Computed values

Crystal, Space group, Method, Result
CaPd4Sn12, Im-3, r2SCAN, interband contribution to ε_2 at 3 eV 13; interband contribution to ε_2 at 5 eV 4.3
La3Mg2Zn7, R-3m, r2SCAN, interband contribution to ε_2 at 0.5 eV 84; interband contribution to ε_2 at 0.75 eV 64; interband contribution to ε_2 at 1 eV 45; interband contribution to ε_2 at 1.25 eV 37; interband contribution to ε_2 at 1.5 eV 26; interband contribution to ε_2 at 2 eV 19
Y3Zn4Si4, Immm, r2SCAN, interband contribution to ε_2 at 0.5 eV 18; interband contribution to ε_2 at 0.75 eV 14; interband contribution to ε_2 at 1 eV 19; interband contribution to ε_2 at 1.25 eV 24; interband contribution to ε_2 at 1.5 eV 27; interband contribution to ε_2 at 2 eV 20
Ag2Sb, C2/m, r2SCAN, interband contribution to ε_2 at 0.5 eV 73; interband contribution to ε_2 at 0.75 eV 42; interband contribution to ε_2 at 1 eV 23; interband contribution to ε_2 at 1.25 eV 19; interband contribution to ε_2 at 1.5 eV 23; interband contribution to ε_2 at 2 eV 18